DFT-HSE06 predicts that rhombohedral Pt3P4S4 (space group R3, #146) has a formation energy from the elements of -0.40 eV/atom.

r²SCANh gives monoclinic tantalum molybdenum oxide TaMoO4 (space group P2/c, #13) a formation energy from the elements of -2.60 eV/atom.

r²SCAN+D4 gives Sb2Te3 (space group C2/m) a formation energy from the elements of -0.09 eV/atom. Measurements on Sb2Te3 (R-3m) find a formation enthalpy of -13.9 kcal/mol (298 K, EMF).

DFT-r2SCAN predicts that hexagonal Pa-V compound Pa2V (space group P6/mmm, #191) has a formation energy from the elements of 0.11 eV/atom.

DFT-r2SCAN gives tetragonal Fe-Co-Pt compound FeCo5Pt2 (space group P4/mmm, #123) a formation energy from the elements of -0.12 eV/atom.

r²SCAN+U predicts that CdFeO2 (space group C2/m) has a formation energy from the elements of -1.34 eV/atom.

r²SCAN+rVV10 gives tetragonal Na4O(OH)2 (space group I4/mmm, #139) a formation energy from the elements of -1.39 eV/atom.

DFT-r2SCAN gives monoclinic vanadium nickel antimonide V7Ni2Sb8 (space group Cm, #8) a formation energy from the elements of -0.20 eV/atom.

r²SCAN+U+rVV10 predicts that trigonal manganese indium chromium iodide MnInCrI6 (space group P-31c, #163) has a formation energy from the elements of -0.56 eV/atom.

DFT-r2SCAN predicts that orthorhombic europium rhodium boride Eu3Rh8B6 (space group Fmmm, #69) has a formation energy from the elements of -0.70 eV/atom.

vdW-DF-cx gives trigonal TiCl (titanium monochloride) (space group P-3m1, #164) a formation energy from the elements of -1.25 eV/atom.

DFT-r2SCAN predicts that AuIrF8 (space group C2) has a formation energy from the elements of -1.40 eV/atom.